1. ordered In$_{0.25}$Ga$_{0.5}$Al$_{0.25}$P (R3m): PBE volume 22.2 Å3/atom
2. LiInO$_2$ (R$\bar{3}$m), uniaxially strained by -0.75% along [0001]: LAK volume 11.1 Å3/atom
3. Ba$_2$ZrSnO$_6$ (P4/mmm), +3.6% isotropic strain within the (110) plane: LAK volume 15.6 Å3/atom
4. La4S5O (Cm), -2.4% biaxial strain in the (001) plane: PBE volume 25.3 Å3/atom